DFT results

* MgSb₂Te₄ (C2/m): r2SCAN+rVV10 magnitude of e²qQ/h at the Sb site 40.2 MHz, highest pure quadrupole resonance frequency of antimony 11.4 MHz
* Ca₆MgAg₂ intermetallic (Immm): r2SCAN elastic stiffness constant C44 10.4 GPa, elastic stiffness constant C55 11.3 GPa, elastic stiffness constant C66 13.5 GPa
* SrMg₁₀Zn₂ intermetallic (Fmmm): r2SCAN calculated band gap E_g 0.0 eV
* Sr2NiUO6 (P21/c): r2SCAN+U rigidity modulus 52.9 GPa, elastic modulus 140 GPa, Poisson's ratio ν 0.32, ρ 6.92 g/cm3, B 130 GPa, universal anisotropy index A^U 0.05
* Fe₆GaAl₅ intermetallic (Cmmm): r2SCAN worst-axis ρ_0λ 48.4 ×10⁻¹⁶ Ω m²
* Rh3IrPt4 (C2/m): r2SCAN R at λ = 450 nm 76 %, R at λ = 550 nm 81 %, R at λ = 633 nm 82 %, R at λ = 650 nm 83 %
* Sb₄O₅Cl₂ (P2₁/c): r2SCAN+rVV10 ratio of bulk modulus to shear modulus 2.07, longitudinal sound velocity 3.55 km/s, transverse acoustic velocity 1.92 km/s, mean acoustic wave velocity 2.15 km/s, Debye temperature (Θ_D) 238 K, amorphous limit of the lattice thermal conductivity 0.57 W/m-K
* calcium yttrium zirconium nitride CaY₃Zr₂N₆ (C2/m): r2SCAN electric field gradient V_zz at Ca -1.48 ×10²¹ V/m², Ca-site field-gradient asymmetry parameter 0.85, magnitude of e²qQ/h at the Ca site 1.46 MHz, highest pure quadrupole resonance frequency of calcium 0.289 MHz, electric field gradient V_zz at Zr -3.89 ×10²¹ V/m², Zr-site field-gradient asymmetry parameter 0.37
* Y₆SiSe₂S₃ (C2/m): r2SCAN average Bader volume of Y 15.7 Å³, average Bader volume of Si 32.8 Å³, average Bader volume of Se 31.1 Å³, average Bader volume of S 28.0 Å³
* MgCd5As2Cl6 (P-3m1): r2SCAN+SOC VB spin splitting 0.00 meV, valence-band linear Rashba/Dresselhaus spin-splitting coefficient 0.00 eV Å, conduction-band spin splitting 0.00 meV, CB spin-splitting coefficient α 0.00 eV Å
* Tl2FeF5 (P4/mmm): r2SCAN+U shifted to the HSE06 gap direct absorption onset at α = 1 μm⁻¹ 4.38 eV, calculated absorption onset relative to the band gap 0.26 eV, direct absorption onset at α = 10 μm⁻¹ 4.70 eV, direct absorption coefficient at 589 nm 0.00 per μm, photovoltaic efficiency limit of a 0.5 μm film from direct optical transitions 0.0 %
* FeRh₆Al intermetallic (C2/m): r2SCAN worst-axis ρ_0λ 21.4 ×10⁻¹⁶ Ω m²